First-principles data

orthorhombic HMgP (Ama2) / HSEsol / magnetic moment per atom: 0.0 μB per atom
NaAsS2 (R-3) / HSE06 hybrid DFT / magnetic moment per atom: 0.0 μB per atom
tetragonal GeMg31O40Zn8 (P4/m) / r2SCAN meta-GGA / magnetic moment per atom: 0.0 μB per atom
Ca4Ni3O8(O2)2 (P-1) / r2SCAN+U+rVV10 / magnetic moment per atom: 0.0 μB per atom
orthorhombic Bi2Se3 (Pnma) / r2SCAN+D4 / magnetic moment per atom: 0.0 μB per atom
tetragonal AsNi2 (P4/nmm) / r2SCAN meta-GGA / magnetic moment per atom: 0.0 μB per atom
cubic C4Hf3Sc (Pm-3m) / r2SCAN meta-GGA / magnetic moment per atom: 0.0 μB per atom
tetragonal GaGe4Ir4 (P-4c2) / r2SCAN meta-GGA / magnetic moment per atom: 0.0 μB per atom
cubic Cl5TlZn2 (Fd-3m) / r2SCAN+rVV10 / magnetic moment per atom: 0.0 μB per atom
tetragonal Bi2OY4 (I4/mmm) / r2SCAN+rVV10 / magnetic moment per atom: 0.0 μB per atom
Hf3Pt3Sb4 (I-43d) / HSEsol / magnetic moment per atom: 0.0 μB per atom
hexagonal N8Nb5Si2 (P-6m2) / r2SCAN meta-GGA (remark: the magnetic order is undecided) / magnetic moment per atom: 0.0 μB per atom
VNi5 (P2/m) / r2SCAN meta-GGA / magnetic moment per atom: 0.3 μB per atom
monoclinic BaCaF8Zr (C2/c) / HSE06 hybrid DFT / magnetic moment per atom: 0.0 μB per atom
orthorhombic AsInO4 (Cmcm) / r2SCAN+rVV10 / magnetic moment per atom: 0.0 μB per atom
orthorhombic NaNb4SeTa12TeW5 (Amm2) / r2SCAN meta-GGA / magnetic moment per atom: 0.0 μB per atom
RbCuSe (P63/mmc) / HSE06 hybrid DFT / magnetic moment per atom: 0.0 μB per atom
CuTa2O6 (P42/mnm) / r2SCAN+U+rVV10 / magnetic moment per atom: 0.0 μB per atom
monoclinic AgGaO7V2 (P21/c) / HSE06 hybrid DFT / magnetic moment per atom: 0.0 μB per atom
tetragonal AsCs2In2 (I4/mmm) / r2SCAN+rVV10 / magnetic moment per atom: 0.0 μB per atom
Na6Ba2SrTe6 (Pnma) / r2SCAN+rVV10 / magnetic moment per atom: 0.0 μB per atom
La2CdTe4 (Fd-3m) / r2SCAN+rVV10 / magnetic moment per atom: 0.0 μB per atom
BiInS2 (P21/m) / r2SCAN+rVV10 / magnetic moment per atom: 0.0 μB per atom
RbNa2TaP8 (P4/nnc) / r2SCAN+rVV10 / magnetic moment per atom: 0.0 μB per atom
monoclinic BaMn3O6 (C2/m) / r2SCAN meta-GGA (remark: the magnetic order is undecided) / magnetic moment per atom: 0.4 μB per atom
orthorhombic Ga5Ho3 (Cmcm) / r2SCANh (remark: 4f moments left out) / magnetic moment per atom: 0.0 μB per atom
monoclinic F8S (C2/c) / r2SCAN+rVV10 / magnetic moment per atom: 0.0 μB per atom
monoclinic Ca2DyNbO6 (Pc) / r2SCAN meta-GGA (remark: 4f moments left out) / magnetic moment per atom: 0.0 μB per atom
trigonal O9Sb2Zn4 (P-3c1) / HSE06 hybrid DFT / magnetic moment per atom: 0.0 μB per atom
tetragonal Pt2TaW (I-4m2) / r2SCAN meta-GGA (remark: the magnetic order is undecided) / magnetic moment per atom: 0.5 μB per atom
tetragonal Ga2GeN4Zn (P-42m) / r2SCAN meta-GGA / magnetic moment per atom: 0.0 μB per atom
rhombohedral BaBeO2 (R-3c) / HSEsol / magnetic moment per atom: 0.0 μB per atom